SrGeF [R-3m] | GGA-PBEsol | bulk modulus: 59 GPa
Sc3CoAl3Sn2 [P-62m], keeping the Sc3CoAl3Ge2 lattice | LDA | density of states within about 0.2 eV of the Fermi level: 0.281 states/eV per atom
CaPbSeO6 [P312] | SOGGA11 | mean electronic relative permittivity: 3.699 | long-wavelength refractive index (mean over directions): 1.923 | birefringence (extraordinary less ordinary index): -0.302
NiPd3In2 [P-3m1] | r²SCAN | lowest optical phonon at the zone centre (negative if imaginary): 63.09 cm⁻¹
CsTaAs2 [I-42d] | r²SCAN (remark: doubtful: the gap is so narrow that the bands may be inverted) | hole mass (harmonic mean over directions): 0.190 m_e
Ti2Se3 [R-3c], biaxial ε∥ = -0.5%, (0001) plane | GGA-PBEsol | lowest optical phonon at the zone centre (negative if imaginary): 85.73 cm⁻¹
MgCd2S3 [P3m1], -3% biaxial strain in the (0001) plane, other dimensions held | r²SCAN (remark: without LO-TO splitting) | top optical phonon: 406 cm-1
ordered BaZn0.5Cd0.5 [P4/mmm], keeping the Ba2ZnIn lattice | r²SCAN | density of states within about 0.2 eV of the Fermi level: 0.761 states/eV per atom | mean Fermi velocity: 5.379 10⁵ m/s | Drude plasma energy (mean over directions): 4.550 eV | Drude plasma energy (in the basal plane): 4.519 eV | Drude plasma energy (along c): 4.612 eV | resistivity times mean free path, ρλ (mean over directions): 15.73 10⁻¹⁶ Ω m²
CsClF2 [C2/m] | r²SCAN | energy of formation: -1.83 eV/atom
Cu2In4SbPSe4 [C222] | GGA-PBEsol | shear modulus (Hill average): 22.52 GPa | Young's modulus (Hill average): 59.89 GPa | Poisson's ratio (Hill average): 0.330 | longitudinal speed of sound in a polycrystal: 3.969 km/s | transverse speed of sound in a polycrystal: 1.999 km/s | elastic Debye temperature: 225.5 K
AgPdCuSn [I-4m2] | LDA | density of states within about 0.2 eV of the Fermi level: 0.358 states/eV per atom | mean Fermi velocity: 8.962 10⁵ m/s
Sr2Ir [Fm-3m] | HSE06 | computed band gap: 0.00 eV
Zn4LaCd [P4/mmm] | PET-OMAD-S (machine-learned potential) | volume: 18.3 Å³/atom
Rb4PdPtSe4 [C2/m] | r²SCAN | mean electronic relative permittivity: 5.521 | long-wavelength refractive index (mean over directions): 2.350
NaK4NBr2 [R-3m] | vdW-DF-C09 (remark: doubtful: it includes the strain energy of another functional's geometry) | energy of formation: -0.86 eV/atom
MgTiO3 [Cmcm], keeping the MgGeO3 lattice | LDA | computed band gap: 1.78 eV; vs experiment: unstrained MgTiO3 (geikielite, R-3): band gap 3.7 eV
ZrHgSe2 [R-3m] | AM05 | energy of formation: -0.96 eV/atom
Co2GaGe [Fm-3m] | HSE06 | density of states within about 0.2 eV of the Fermi level: 0.259 states/eV per atom | spin polarisation near the Fermi level: -14.40 % | shear modulus (Hill average): 45.45 GPa | Young's modulus (Hill average): 124.7 GPa | elastic constant C11: 251.7 GPa | elastic constant C12: 116.3 GPa
CaAl3Ge [Cm], on the lattice of CaGa3Ge | LDA | density of states within about 0.2 eV of the Fermi level: 0.298 states/eV per atom
ordered AlSb0.75As0.25 [R-3m], P = 1.5 GPa | HSE06 | density of states within about 0.2 eV of the Fermi level: 0.352 states/eV per atom
KFeF6 [R-3m] | GGA-PBEsol (remark: doubtful) | hole mass (harmonic mean over directions): 3.972 m_e
ScNi2P2 [P-3m1] | HSE06 (remark: doubtful: the average over energy may be far from the value at the Fermi level itself, and can even change the other way) | density of states within about 0.2 eV of the Fermi level: 0.459 states/eV per atom
Al4NAs2Sb [I-4] | HSE06 | mean electron mass: 0.17 m_e
Ga4BAs5 [I-4m2] | HSE06 | volume: 20.9 Å³/atom